DFT results

Crystal; Space group; Case; Functional; Calculated smallest valence-to-conduction band gap at the same k-point [eV]; experiment
SnF2; Fm-3m; -; HSE06@PBE; 4.430; -
CdI2-type magnesium bromide; -; +1% isotropic strain within the (0001) plane; GW (G₀W₀@PBE); 6.298; unstrained MgBr2 (P-3m1): band gap 8.2 eV
rhombohedral ordered AlP0.5As0.5; R3m, no. 160; applied [0001]–[1-100] shear of +1.2%; PBEsol; 2.083; -
tetragonal Hf2CaSrO6; I-42m, no. 121; -; r²SCAN; 4.781; -
rhombohedral Sn2AlInO6; R3, no. 146; -; GLLB-SC; 2.660; -
SnSi2O6; C2; -; HSE06; 5.442; -
cubic K2PtH6 (potassium hexahydridoplatinate); Fm-3m, no. 225; -; HSE06@PBE; 5.084; -
tetragonal BTO; P4mm, no. 99; under uniaxial strain of +2.4% in the [110] direction; GW (G₀W₀@PBE); 3.429; unstrained BaTiO3 (tetragonal, P4mm): smallest direct gap 3.13 eV (single crystal, 298 K, from k^2 extrapolation, optical absorption edge)
trigonal ordered GaP0.5As0.5; P3m1, no. 156; -; LDA; 1.010; GaP0.5As0.5 (alloy, F-43m): smallest direct gap 2.04 eV (polycrystal, 1e+17 carriers per cm³, 300 K, electroreflectance)
ordered W0.5Mo0.5Se2; -; 2D sheet, strained +2% along both in-plane axes; SCAN; 1.350; -
tetragonal InSi2VO8; I-4m2, no. 119; -; HSE06; 2.601; -
monoclinic AlGaSc2O6; Cm, no. 8; -; PBEsol; 3.904; -